DFT-PBEsol gives Sr3Ir5Te13 (C2/m) a calculated density of 8.21 g/cm³, an E<sub>hull</sub> (compound itself excluded from the hull) of 97 meV atom⁻¹ and a Fermi-level density of states of 0.50 per eV per atom.
DFT (r2SCAN) predicts that Rb<sub>4</sub>Cu<sub>8</sub>ScGa<sub>11</sub>O<sub>24</sub> (P2/m) has a calculated density of 6.01 g/cm³, an E<sub>hull</sub> (compound itself excluded from the hull) of 98 meV atom⁻¹ and an atomization energy per atom of 4.54 eV per atom.
r2SCAN+rVV10 gives B<sub>9</sub>C<sub>2</sub>N<sub>9</sub> (Cm) a calculated density of 2.33 g/cm³, an E<sub>hull</sub> (compound itself excluded from the hull) of 35 meV atom⁻¹ and an atomization energy per atom of 7.00 eV per atom.
DFT (r2SCAN) predicts that Sr2HfO4 (P42/ncm) has a calculated density of 6.51 g/cm³, an E<sub>hull</sub> (compound itself excluded from the hull) of 11 meV atom⁻¹ and an atomization energy per atom of 6.49 eV per atom.
DFT (r2SCAN) gives Ca<sub>2</sub>PtTiSi<sub>2</sub>O<sub>10</sub> (Pc) a calculated density of 4.82 g/cm³, an E<sub>hull</sub> (compound itself excluded from the hull) of 26 meV atom⁻¹ and an atomization energy per atom of 6.04 eV per atom.
DFT (r2SCAN) predicts that CsBaHfTaO<sub>6</sub> (Cmcm) has a calculated density of 7.73 g/cm³, an E<sub>hull</sub> (compound itself excluded from the hull) of 42 meV atom⁻¹ and an atomization energy per atom of 6.62 eV per atom.
r2SCAN+rVV10 gives Ag<sub>15</sub>GaRhSn<sub>7</sub>Se<sub>8</sub>S<sub>16</sub> (P1) a calculated density of 5.28 g/cm³, an E<sub>hull</sub> (compound itself excluded from the hull) of 92 meV atom⁻¹ and an atomization energy per atom of 3.44 eV per atom.
DFT-PBEsol predicts that RbYTi<sub>2</sub>O<sub>6</sub> (P4/mmm) has a calculated density of 4.15 g/cm³ and an E<sub>hull</sub> (compound itself excluded from the hull) of 6 meV atom⁻¹.
DFT (r2SCAN) gives Rh<sub>2</sub>Ge<sub>3</sub>Te<sub>3</sub> (R-3) a calculated density of 7.37 g/cm³, an E<sub>hull</sub> (compound itself excluded from the hull) of -18 meV atom⁻¹ and an atomization energy per atom of 4.09 eV per atom.
r2SCAN+rVV10 gives Li<sub>2</sub>BaMg<sub>2</sub>GeTe<sub>2</sub> (R-3m) a calculated density of 4.05 g/cm³, an E<sub>hull</sub> (compound itself excluded from the hull) of 63 meV atom⁻¹ and an atomization energy per atom of 3.31 eV per atom.
DFT (r2SCAN) gives SrCaNi (Cmcm) a calculated density of 3.23 g/cm³, an atomization energy per atom of 2.87 eV per atom and a Fermi-level density of states of 0.633 per eV per atom.
DFT (r2SCAN) predicts that W3Pt3C2 (P-6m2) (no spin) has a calculated density of 18.51 g/cm³, an atomization energy per atom of 7.18 eV per atom and a Fermi-level density of states of 0.532 per eV per atom.
r2SCAN+rVV10 gives CuCo4Pd2Te12 (C2) a calculated density of 7.89 g/cm³, an E<sub>hull</sub> (compound itself excluded from the hull) of 34 meV atom⁻¹, an atomization energy per atom of 3.52 eV per atom and a Fermi-level density of states of 0.33 per eV per atom.
r2SCAN+rVV10 predicts that Ac<sub>5</sub>Sb<sub>4</sub>F<sub>3</sub> (P-1) has a calculated density of 7.53 g/cm³ and an atomization energy per atom of 5.23 eV per atom.
r2SCAN+rVV10 gives Hf<sub>4</sub>WC<sub>4</sub>N (I4/m) a calculated density of 13.56 g/cm³, an E<sub>hull</sub> (compound itself excluded from the hull) of 150 meV atom⁻¹, an atomization energy per atom of 8.09 eV per atom and a Fermi-level density of states of 0.31 per eV per atom.
DFT (r2SCAN) predicts that Rb<sub>6</sub>K<sub>12</sub>Tm<sub>5</sub>AuV<sub>12</sub>O<sub>48</sub> (C2/m) has a calculated density of 4.13 g/cm³ and an E<sub>hull</sub> (compound itself excluded from the hull) of 13 meV atom⁻¹.
DFT (r2SCAN) gives pyrochlore Gd<sub>2</sub>Hf<sub>2</sub>O<sub>7</sub> a calculated density of 8.90 g/cm³, an E<sub>hull</sub> (compound itself excluded from the hull) of -1 meV atom⁻¹ and an atomization energy per atom of 7.49 eV per atom.
DFT (r2SCAN) gives α-Pb<sub>3</sub>V<sub>2</sub>O<sub>8</sub> (C2) a calculated density of 7.11 g/cm³, an E<sub>hull</sub> (compound itself excluded from the hull) of -4 meV atom⁻¹ and an atomization energy per atom of 5.19 eV per atom.
r2SCAN+rVV10 predicts that NaMg<sub>2</sub>GaTe<sub>4</sub> (I-42m) has a calculated density of 4.04 g/cm³, an E<sub>hull</sub> (compound itself excluded from the hull) of 29 meV atom⁻¹ and an atomization energy per atom of 3.07 eV per atom.
DFT (r2SCAN) gives CsHf<sub>2</sub>N<sub>3</sub> (P6<sub>3</sub>/mmc) a calculated density of 9.65 g/cm³, an E<sub>hull</sub> (compound itself excluded from the hull) of 3 meV atom⁻¹ and an atomization energy per atom of 6.10 eV per atom.
DFT (r2SCAN) predicts that RuBe<sub>2</sub>H<sub>6</sub> (C2/m) has a calculated density of 2.50 g/cm³, an E<sub>hull</sub> (compound itself excluded from the hull) of 146 meV atom⁻¹ and an atomization energy per atom of 3.10 eV per atom.
DFT (r2SCAN) predicts that Zr<sub>4</sub>Ti<sub>3</sub>Ge<sub>2</sub>C<sub>6</sub> (P6<sub>3</sub>/mmc) has a calculated density of 6.04 g/cm³, an E<sub>hull</sub> (compound itself excluded from the hull) of 95 meV atom⁻¹, an atomization energy per atom of 6.83 eV per atom and a Fermi-level density of states of 0.16 per eV per atom.
DFT (r2SCAN) predicts that Ti<sub>2</sub>Tl<sub>2</sub>N (P6<sub>3</sub>/mmc) has a calculated density of 10.02 g/cm³, an atomization energy per atom of 4.44 eV per atom and a Fermi-level density of states of 0.436 per eV per atom.
r2SCAN+U predicts that BaNi<sub>2</sub>V<sub>2</sub>O<sub>8</sub> (R-3) has a calculated density of 4.88 g/cm³ and an E<sub>hull</sub> (compound itself excluded from the hull) of -13 meV atom⁻¹.
DFT (r2SCAN) gives CoFeN<sub>2</sub> (I-42d) a calculated density of 5.77 g/cm³, an E<sub>hull</sub> (compound itself excluded from the hull) of 136 meV atom⁻¹, an atomization energy per atom of 4.72 eV per atom and a Fermi-level density of states of 0.29 per eV per atom.
DFT-PBEsol gives SmPtGe (I41md) a calculated density of 10.97 g/cm³ and a Fermi-level density of states of 0.64 per eV per atom.
DFT (r2SCAN) gives CsZr<sub>2</sub>N<sub>3</sub> (I4/mmm) a calculated density of 5.98 g/cm³, an E<sub>hull</sub> (compound itself excluded from the hull) of 22 meV atom⁻¹ and an atomization energy per atom of 5.81 eV per atom.
DFT (r2SCAN) gives Ac<sub>2</sub>CuO<sub>4</sub> (I4/mmm) a calculated density of 9.46 g/cm³, an E<sub>hull</sub> (compound itself excluded from the hull) of -18 meV atom⁻¹ and an atomization energy per atom of 6.02 eV per atom.
DFT (r2SCAN) predicts that Th<sub>3</sub>Mn (Cmcm) has a calculated density of 10.94 g/cm³, an E<sub>hull</sub> (compound itself excluded from the hull) of 103 meV atom⁻¹, an atomization energy per atom of 5.17 eV per atom and a Fermi-level density of states of 1.27 per eV per atom.
r2SCAN+rVV10 predicts that LiZn<sub>2</sub>AlS<sub>4</sub> (Pc) has a calculated density of 3.14 g/cm³, an E<sub>hull</sub> (compound itself excluded from the hull) of 10 meV atom⁻¹ and an atomization energy per atom of 3.84 eV per atom.
DFT (r2SCAN) predicts that tetragonal Ta4WGeB2 (I4/mcm, No. 140) has a calculated density of 15.00 g/cm³, an E<sub>hull</sub> (compound itself excluded from the hull) of -42 meV atom⁻¹, an atomization energy per atom of 7.66 eV per atom and a Fermi-level density of states of 0.22 per eV per atom.
r2SCAN+U predicts that MgTiVO<sub>4</sub> (P4<sub>1</sub>22) has a calculated density of 4.08 g/cm³ and an E<sub>hull</sub> (compound itself excluded from the hull) of -5 meV atom⁻¹.